DFT results

Formula & Symmetry & Case & Method & Result \\
\hline
Mg4S5O3 & R3, no. 146 & - & DFT-PBEsol & static dielectric constant ε_0 11.7 \\
RuIrCaSi2 & I-4m2, no. 119 & on the lattice of CaIrRuGe2 & PET-OMAD-S (machine-learned potential) & lowest optical-branch frequency at the BZ center (negative for an imaginary mode) 139.1 cm⁻¹ \\
CoEuGe3 & I4mm, no. 107 & - & DFT-PBEsol & total magnetic moment per atom 1.33 μB per atom \\
TiHf3C2N2 & P4mm, no. 99 & - & DFT-PBEsol & lowest optical-branch frequency at the BZ center (negative for an imaginary mode) 109.8 cm⁻¹ \\
HfSiC2 & P63mc, no. 186 & at 10 GPa & DFT-PBEsol & cell volume per atom 12.4 Å^3/atom \\
Ca2MgPd2 & Immm & +0.8% biaxial strain in the (001) plane & AM05 & density of states within about 0.2 eV of the Fermi energy 0.422 states/eV per atom \\
AgNi7 & Fm-3m, no. 225 & - & OFR2 & cell volume per atom 11.2 Å^3/atom \\
TaScSr2O6 & I4/m, no. 87 & - & HSE06+BSE & ground-state direct-exciton binding energy 0.713 eV; index of refraction n at a wavelength of 589 nm accounting for electron-hole attraction 2.123 \\